formula & space group & case & functional & remark & specific surface energy [J/m2] \\
\hline
IrB2 & Pmmn & (100) surface, 7.8 Å film & MS-PBEl & - & 2.0 \\
Sc₂Co₃Si (101̄0) & No. 194 & 4.3 Å film & r2SCAN meta-GGA & doubtful: it includes the strain energy of another functional's geometry & 1.9 \\
Mg4RhPd2Au & R-3m & (11-20) surface, 11.1 Å film & rev-vdW-DF2 & doubtful: it includes the strain energy of another functional's geometry & 1.3 \\
TiWB₂ (110) & No. 38 & 5.5 Å film & WC & doubtful: it includes the strain energy of another functional's geometry & 3.6 \\
barium molybdate (BaMoO₄) & No. 11 & (001) surface, 14.9 Å film & HSE06 hybrid DFT & - & 0.2 \\
TiGeO4 & I-4m2 & (100) surface, 5.6 Å film & GGA-PBEsol & - & 0.8 \\
Sc₃NiZn₂ (010) & No. 65 & 6.9 Å film & MACE-MPA-0 (machine-learned potential) & - & 1.2 \\
Rb2AgAuH6 & I4/mmm & (100) surface, 11.7 Å film & HSE06 hybrid DFT & - & 0.1 \\